Compound	Case	Functional	Remark	Result
H/Ge(110) at a coverage of one H on every top-layer Ge atom	etch step (*Ge)(*GeH)2Ge(OH) + H2O(g) + NH3(g) → (*GeH)2Ge(OH)2 + *GeH + NH3(g) (H2O breaking the Ge-Ge back bond, with NH3 as the proton's relay), 1.36 nm² cell	r²SCAN+rVV10	-	post-reaction outward dipole of the simulation cell minus that of the pre-reaction surface (any gas-phase product excluded) 0.07 e Å
SiO2 (amorphous, free surface OH: 1.4 nm⁻²)	etch step (*O)2SiF2 + H2O(g) → (*O)SiF2(OH) + *OH (H2O breaking the Si-O back bond; once the site has reacted with 1 HF), at the Si that starts bonded to F at 1.58, F at 1.58, O at 1.59 and O at 1.61 Å, whose 1.61 Å bond breaks, 1.45 nm² cell	r²SCAN+rVV10	one patch of a glass that a learned potential made; one site of one small amorphous model; the surface is metastable, as it has a lower form	outward dipole moment of the cell with the products adsorbed, relative to the unreacted surface -0.30 e Å